Simulation summary

Formula & System & Functional & Remark & ¹⁷O QCC (C_Q) [MHz] & Quadrupole asymmetry parameter η \\
\hline
amorphous In-Zn-O with In:Zn = 5:1 & O atom (bonded to 2 In and 1 Zn; to 2 In and 2 Zn without the defect; 2.73 Å from the defect) at an O vacancy holding one H (charge -1; as H on metal; the missing O was bonded to 4 In; nearest metals In at 1.7 Å, In at 2.4 Å, In at 2.4 Å, In at 2.8 Å and Zn at 3.4 Å) & DFT-r2SCAN & such values missed their lab check; a learned potential made the glass; metals trap two of the electrons, and in HSE06 such forms are almost never as stable as charge +1 & 4.01 & 0.29 \\